DFT results

When the InSn(010) surface (#12) (d_slab = 8.2 Å) is calculated with GGA-PBEsol, the average distance from each atom to its closest neighbor is 3.172 Å, the height difference between the highest and lowest nuclei in the film is 6.438 Å and the closest atom–atom distance is 3.048 Å.